Calculated properties

HSE06@PBE run on monoclinic Ga4Al2SbAs5 [Cm] finished: calculated Eg = 0.88 eV
r2SCAN+rVV10 run on hexagonal Al2CO [P-6m2], (11-20) face, 8.6 Å thick film finished: ionization energy = 5.30 eV